Computed values

Task: estimate the PET-OMat-S (machine-learned potential) result for beryllium cadmium zinc telluride (Be<sub>2</sub>CdZn<sub>3</sub>Te<sub>6</sub>) in P3m1, No. 156.
Answer: Voigt–Reuss–Hill shear modulus 20.48 GPa, VRH Young's modulus 53.17 GPa, elastic stiffness constant C<sub>11</sub> 73.13 GPa, elastic stiffness constant C<sub>12</sub> 28.39 GPa, elastic stiffness constant C<sub>13</sub> 25.62 GPa and elastic stiffness constant C<sub>33</sub> 91.11 GPa

Q: What does PET-OMat-S (machine-learned potential) give for vanadium palladium carbide (V<sub>2</sub>Pd<sub>2</sub>C) in R-3m, No. 166?
A: The Voigt–Reuss–Hill shear modulus is 82.10 GPa, the VRH Young's modulus is 212.9 GPa, the elastic stiffness constant C<sub>11</sub> is 304.0 GPa, the elastic stiffness constant C<sub>12</sub> is 107.0 GPa, the elastic stiffness constant C<sub>13</sub> is 105.4 GPa and the elastic stiffness constant C<sub>33</sub> is 327.8 GPa.

Task: estimate the EAM (force field) result for Zr<sub>3</sub>TiPd<sub>2</sub> intermetallic in Amm2, No. 38 (remark: doubtful: it relaxed to a cell whose proportions differ from the given one's by over 8%).
Answer: Voigt–Reuss–Hill shear modulus 25.88 GPa, VRH Young's modulus 72.79 GPa, highest zone-center phonon frequency of the computed cell 214.5 cm^-1, mixing enthalpy with respect to I4/mmm Zr<sub>2</sub>Pd and I4/mmm Ti<sub>2</sub>Pd -38.50 meV/atom, ν<sub>H</sub> 0.406 and aggregate compressional wave velocity V<sub>P</sub> 4.697 km/s

Q: What does PBEsol give for RaSnCl<sub>3</sub>F<sub>3</sub> in P1, No. 1?
A: The Voigt–Reuss–Hill shear modulus is 8.50 GPa, the VRH Young's modulus is 22.01 GPa, the highest zone-center phonon frequency of the computed cell is 491.4 cm^-1, the ν<sub>H</sub> is 0.295, the aggregate compressional wave velocity V<sub>P</sub> is 2.590 km/s and the polycrystalline shear wave velocity is 1.397 km/s.

Q: What does PET-OMat-S (machine-learned potential) give for BaSrAu2P2 in Imm2?
A: The Voigt–Reuss–Hill shear modulus is 30.75 GPa, the VRH Young's modulus is 78.38 GPa, the ν<sub>H</sub> is 0.275, the aggregate compressional wave velocity V<sub>P</sub> is 3.631 km/s, the polycrystalline shear wave velocity is 2.024 km/s and the elastic-constant Debye temperature T<sub>D</sub> is 229.1 K.

Task: estimate the PET-MAD-S 1.6+D3(BJ) (machine-learned potential) result for Ga4AlP5 in R3m.
Answer: Voigt–Reuss–Hill shear modulus 49.66 GPa, VRH Young's modulus 123.9 GPa, elastic stiffness constant C<sub>11</sub> 157.9 GPa, elastic stiffness constant C<sub>12</sub> 48.49 GPa, elastic stiffness constant C<sub>13</sub> 38.35 GPa and elastic stiffness constant C<sub>33</sub> 169.2 GPa

Task: estimate the PET-OMAD-S (machine-learned potential) result for kesterite Ag<sub>2</sub>ZnSiS<sub>4</sub>.
Answer: Voigt–Reuss–Hill shear modulus 20.61 GPa, VRH Young's modulus 56.34 GPa, elastic stiffness constant C<sub>11</sub> 92.50 GPa, elastic stiffness constant C<sub>12</sub> 64.24 GPa, elastic stiffness constant C<sub>13</sub> 60.48 GPa and elastic stiffness constant C<sub>33</sub> 83.13 GPa

Q: What does MACE-MPA-0 (machine-learned potential) give for Sc<sub>2</sub>Pt<sub>4</sub>ZnCd intermetallic in Cmmm, No. 65?
A: The Voigt–Reuss–Hill shear modulus is 57.43 GPa, the VRH Young's modulus is 153.4 GPa, the highest zone-center phonon frequency of the computed cell is 255.1 cm^-1, the mixing enthalpy with respect to I4/mmm ScPt<sub>2</sub>Zn and I4/mmm ScPt<sub>2</sub>Cd is 6.687 meV/atom, the ν<sub>H</sub> is 0.336 and the aggregate compressional wave velocity V<sub>P</sub> is 4.230 km/s.

Task: estimate the PBEsol result for BaSrMgB<sub>2</sub>O<sub>6</sub> in Cm, No. 8.
Answer: Voigt–Reuss–Hill shear modulus 43.46 GPa, VRH Young's modulus 113.2 GPa, ν<sub>H</sub> 0.303, aggregate compressional wave velocity V<sub>P</sub> 5.723 km/s and polycrystalline shear wave velocity 3.043 km/s

Q: What does PET-OMat-S (machine-learned potential) give for NbW2VC4 in Cmm2?
A: The Voigt–Reuss–Hill shear modulus is 190.6 GPa, the VRH Young's modulus is 477.5 GPa, the ν<sub>H</sub> is 0.252, the aggregate compressional wave velocity V<sub>P</sub> is 7.228 km/s, the polycrystalline shear wave velocity is 4.160 km/s and the elastic-constant Debye temperature T<sub>D</sub> is 627.2 K.

Q: What does SevenNet-l3i5 (machine-learned potential) give for In<sub>4</sub>AsPSb<sub>2</sub> in Cm, No. 8?
A: The Voigt–Reuss–Hill shear modulus is 18.28 GPa, the VRH Young's modulus is 48.05 GPa, the highest zone-center phonon frequency of the computed cell is 295.0 cm^-1, the mixing enthalpy with respect to Cm In<sub>2</sub>AsSb and Cm In<sub>2</sub>PSb is -3.157 meV/atom, the ν<sub>H</sub> is 0.315 and the empirical Vickers hardness estimate is 2.760 GPa.

Task: estimate the MACE-MPA-0 (machine-learned potential) result for CuAl<sub>3</sub>N<sub>2</sub>S<sub>2</sub> in P-4m2, No. 115.
Answer: Voigt–Reuss–Hill shear modulus 50.58 GPa, VRH Young's modulus 133.6 GPa, elastic stiffness constant C<sub>11</sub> 212.6 GPa, elastic stiffness constant C<sub>12</sub> 57.60 GPa, elastic stiffness constant C<sub>13</sub> 103.4 GPa and elastic stiffness constant C<sub>33</sub> 165.8 GPa